Calculated properties

According to r2SCAN, Cs3LiP2O7 in C2221, No. 20 has a hole eff. mass (a direction) of 11 m₀, a hole effective mass along the c axis of 11 m₀ and a hole effective mass along the b axis of 16 m₀.

According to r2SCAN, Y4Rh2Ga in R-3m, No. 166 has a mean atomic volume of 23.3 Å³ per atom.

According to r2SCAN, BaPb2BrF5 in P4/nmm has a magnitude of e²qQ/h at the Br site of 16.8 MHz and a highest Br NQR frequency of 8.38 MHz.

At the r2SCAN level, La4Ag3In2 in C2/m, No. 12 shows a modulus of elasticity in shear of 17.3 GPa, a tensile modulus of 46.3 GPa, a negative ratio of transverse to axial strain of 0.34, a density of 7.40 g/cm3, an incompressibility K of 46.9 GPa and an elastic anisotropy index Aᵁ of 0.81.

According to r2SCAN + SOC, Ag2ZnP2O7 in P42/mnm, No. 136 has an electronic band gap at the r2SCAN+SOC level of 2.52 eV.

According to r2SCAN+U shifted to the HSE06 gap, PbFe3O(PO4)3 in P21/m, No. 11 has a n(0) of 1.90, an electronic part of the relative permittivity (εel) of 3.60, an optical constant n at 589 nm of 1.96, a long-wavelength birefringence of 0.028, a birefringence (λ = 589 nm) of 0.038 and an Abbe number Vd of 17.

According to r2SCAN+U, NiZrF6 in R-3, No. 148 has a principal component of the electric field gradient at the nickel site of -0.052 ×10²¹ V/m², an electric field gradient asymmetry η at the nickel nucleus of 0.01, a magnitude of e²qQ/h at the Ni site of 0.203 MHz, a highest Ni NQR frequency of 0.102 MHz, a principal component of the electric field gradient at the zirconium site of -0.64 ×10²¹ V/m² and an electric field gradient asymmetry η at the zirconium nucleus of 0.02.

At the r2SCAN level, ScTaFe2 in P4/mmm, No. 123 shows a bare Drude plasma energy of 2.87 eV, an energy of the lowest-lying plasmon of 16.39 eV, a solar absorptivity of the opaque material of 45 %, a luminous transmittance T_lum for a 10 nm thin film of 17 % and an average imaginary part of the interband relative permittivity (800–2500 nm) of 32.